Task: estimate the r2SCAN+rVV10 result for AsTeCl (#156).
Answer: specific heat cv at 298 K 0.304 J/g·K

Task: estimate the r2SCAN+U result for Co2FeF6 (#136).
Answer: specific heat cv at 298 K 0.668 J/g·K

Task: estimate the r2SCAN meta-GGA result for Mg6ZrO8 (#225).
Answer: specific heat cv at 298 K 0.780 J/g·K

Task: estimate the r2SCAN meta-GGA result for β-yttrium(III) fluoride.
Answer: specific heat cv at 298 K 0.584 J/g·K